Simulation summary

crystal  symmetry  functional  magnetic moment [Bohr magnetons per atom]
AlMn6Ni  Pm-3  MS-PBEl  2.80